[rev-vdW-DF2] CH2CCH2 adsorbed on N-terminated ε-TaN(10-11): nearest surface Ta distance from adsorbate C = 2.19 angstrom, nearest surface Ta distance from adsorbate H = 2.13 angstrom, longest C-H bond length in the adsorbate = 1.14 angstrom, longest intra-adsorbate C-C bond length = 1.49 angstrom